Calculations on tetragonal perovskite TiSnO₃ with r²SCAN, for one domain at 0 K yield a magnitude of the longitudinal piezoelectric coefficient d33 along c of 32.2 pC/N.
Calculations on Ba₃TiO₅ (space group Amm2) with r²SCAN, for one domain at 0 K yield a magnitude of the longitudinal piezoelectric coefficient d33 along c of 22.5 pC/N.
Calculations on CsBeB3O6 (space group Pna21) with r²SCAN, for one domain at 0 K yield a magnitude of the longitudinal piezoelectric coefficient d33 along c of 9.9 pC/N.
With r²SCAN, for one domain at 0 K, we obtain for YAl₇N₈ (space group P3m1) a magnitude of the longitudinal piezoelectric coefficient d33 along c of 6.5 pC/N.
Calculations on AlTi3Si3O12N (space group R3) with r²SCAN, for one domain at 0 K yield a magnitude of the longitudinal piezoelectric coefficient d33 along c of 0.2 pC/N.
Calculations on LiYMgWN₄ (space group Pc) with PBEsol, for one domain at 0 K yield a magnitude of the longitudinal piezoelectric coefficient d33 along c of 54.8 pC/N.
With r²SCAN, for one domain at 0 K, we obtain for strontium pyroniobate (space group Ima2) a magnitude of the longitudinal piezoelectric coefficient d33 along c of 13.6 pC/N.
Calculations on manganese silicon nitride (space group Pna2₁) with r²SCAN, for one domain at 0 K yield a magnitude of the longitudinal piezoelectric coefficient d33 along c of 3.2 pC/N.
Calculations on KNa₅(PO₄)₂ (space group P2₁) with r²SCAN, for one domain at 0 K yield a magnitude of the longitudinal piezoelectric coefficient d33 along c of 0.0 pC/N.
With r²SCAN, for one domain at 0 K, we obtain for Zn(OH)₂·H₂O (space group P31c) a magnitude of the longitudinal piezoelectric coefficient d33 along c of 10.3 pC/N.
With r²SCAN, for one domain at 0 K, we obtain for sodium niobate (space group R3c) a magnitude of the longitudinal piezoelectric coefficient d33 along c of 15.7 pC/N.
Calculations on Mg₂AlTaN₄ (space group Pc) with r²SCAN, for one domain at 0 K yield a magnitude of the longitudinal piezoelectric coefficient d33 along c of 14.3 pC/N.
With r²SCAN, for one domain at 0 K, we obtain for MgTiAs2O6 (space group P3m1) a magnitude of the longitudinal piezoelectric coefficient d33 along c of 4.0 pC/N.
With r²SCAN, for one domain at 0 K, we obtain for AcAl₂N₃ (space group Cmc2₁) a magnitude of the longitudinal piezoelectric coefficient d33 along c of 1.0 pC/N.
With r²SCAN, for one domain at 0 K, we obtain for Ba₂WO₅ (space group P4mm) a magnitude of the longitudinal piezoelectric coefficient d33 along c of 26.6 pC/N.
With r²SCAN, for one domain at 0 K, we obtain for barium tellurite (space group R3c) a magnitude of the longitudinal piezoelectric coefficient d33 along c of 2.7 pC/N.
Calculations on ScGaO₃ (space group Pna2₁) with r²SCAN, for one domain at 0 K yield a magnitude of the longitudinal piezoelectric coefficient d33 along c of 1.2 pC/N.
Calculations on Li₂HfWN₄ (space group Pc) with r²SCAN, for one domain at 0 K yield a magnitude of the longitudinal piezoelectric coefficient d33 along c of 22.4 pC/N.